{"formula": "Ag2CdTiS2Se2", "sg": "Fmm2", "xc": "DFT-PBEsol", "hole effective mass mh* harmonically averaged over directions [m_e]": 0.793}
{"formula": "ordered Mg0.5Cd0.25Zn0.25Se", "sg": "P3m1", "xc": "DFT-r2SCAN", "hole effective mass mh* harmonically averaged over directions [m_e]": 0.483}
{"formula": "NaGaS2", "sg": "I-42d", "xc": "MVS", "hole effective mass mh* harmonically averaged over directions [m_e]": 0.737}
{"formula": "Sr6SnO8", "sg": "Fm-3m", "xc": "mTASK", "hole effective mass mh* harmonically averaged over directions [m_e]": 1.312}
{"formula": "ordered Cd0.75Hg0.25S0.25Se0.25Te0.5", "sg": "Cm", "xc": "TPSS", "hole effective mass mh* harmonically averaged over directions [m_e]": 0.112}
{"formula": "CsRb2LaI6", "sg": "R3", "xc": "rev-vdW-DF2", "remark": "doubtful", "hole effective mass mh* harmonically averaged over directions [m_e]": 1.231}
{"formula": "Sr4OSe3", "sg": "R-3m", "xc": "DFT-r2SCAN", "hole effective mass mh* harmonically averaged over directions [m_e]": 0.526}
{"formula": "SrMgNBr", "sg": "R-3m", "xc": "DFT-r2SCAN", "hole effective mass mh* harmonically averaged over directions [m_e]": 0.989}
{"formula": "ordered Sn0.5Si1.5GeN4", "sg": "Pm", "xc": "DFT (LDA)", "hole effective mass mh* harmonically averaged over directions [m_e]": 1.194, "energy of mixing ΔE_mix (reference states: SnSi5N8 and SnGe5N8, both in space group Pm) [meV per atom]": 10.35}
{"formula": "SrAl2SnO6", "sg": "R-3", "xc": "DFT-PBEsol", "hole effective mass mh* harmonically averaged over directions [m_e]": 1.915, "modulus of rigidity (Hill average) [GPa]": 61.56, "isotropic Young's modulus in the Voigt–Reuss–Hill (VRH) scheme [GPa]": 156.7, "elastic tensor component C11 [GPa]": 284.7, "elastic tensor component C12 [GPa]": 84.70, "elastic tensor component C13 [GPa]": 39.74}
{"formula": "SrAu2SiS3Se", "sg": "P1", "xc": "rev-vdW-DF2", "hole effective mass mh* harmonically averaged over directions [m_e]": 0.426}
{"formula": "Ca2V2O7", "sg": "C2/m", "xc": "DFT-PBEsol", "remark": "doubtful", "hole effective mass mh* harmonically averaged over directions [m_e]": 3.832}
{"formula": "Li4SrSb2", "sg": "R-3m", "xc": "BEEF-vdW", "hole effective mass mh* harmonically averaged over directions [m_e]": 0.306}
{"formula": "NaAgCaPbCl6", "sg": "R3", "xc": "vdW-DF3-opt1", "remark": "doubtful", "hole effective mass mh* harmonically averaged over directions [m_e]": 6.074}
{"formula": "CaMg2Te3", "sg": "Cmcm", "xc": "DFT-r2SCAN", "hole effective mass mh* harmonically averaged over directions [m_e]": 0.356}
{"formula": "Sc2SnSeS3", "sg": "Cm", "xc": "DFT-HSE06", "hole effective mass mh* harmonically averaged over directions [m_e]": 0.452, "energy of mixing ΔE_mix (reference states: Sc2SnSe4 and Sc2SnS4, both in space group C2/m) [meV per atom]": -5.169}
{"formula": "Ca3ZnN2O", "sg": "P4/mmm", "xc": "DFT-r2SCAN", "hole effective mass mh* harmonically averaged over directions [m_e]": 0.711}
{"formula": "SrMgSF2", "sg": "P4mm", "xc": "mTASK", "remark": "doubtful", "hole effective mass mh* harmonically averaged over directions [m_e]": 1.049}
{"formula": "ScBi3Se4Cl4", "sg": "Cm", "xc": "rVV10", "hole effective mass mh* harmonically averaged over directions [m_e]": 1.329, "modulus of rigidity (Hill average) [GPa]": 13.07, "isotropic Young's modulus in the Voigt–Reuss–Hill (VRH) scheme [GPa]": 33.52, "frequency of the highest optical mode at Γ in the computed cell [1/cm]": 270.6, "energy of mixing ΔE_mix (reference states: BiSeCl and ScSeCl, both in space group P63mc) [meV per atom]": -0.619, "polycrystalline Poisson's ratio ν (Hill average)": 0.282}
{"formula": "ordered Ga0.5Al1.5NP", "sg": "Pm", "xc": "DFT-PBEsol", "hole effective mass mh* harmonically averaged over directions [m_e]": 0.420, "modulus of rigidity (Hill average) [GPa]": 65.50, "isotropic Young's modulus in the Voigt–Reuss–Hill (VRH) scheme [GPa]": 167.7, "polycrystalline Poisson's ratio ν (Hill average)": 0.280, "theoretical Vickers hardness (Hv, empirical model) [GPa]": 9.890}
{"formula": "CaGa2Te4", "sg": "P-42m", "xc": "DFT-r2SCAN", "remark": "doubtful", "hole effective mass mh* harmonically averaged over directions [m_e]": 0.961}
{"formula": "LiSr2NSe", "sg": "P4/mmm", "xc": "LMBJ", "hole effective mass mh* harmonically averaged over directions [m_e]": 0.826}
{"formula": "AgGaSTe", "sg": "I212121", "xc": "DFT-r2SCAN", "remark": "doubtful", "hole effective mass mh* harmonically averaged over directions [m_e]": 0.586}
{"formula": "Na3TiF7", "sg": "R3m", "xc": "TASK", "remark": "doubtful", "hole effective mass mh* harmonically averaged over directions [m_e]": 4.033}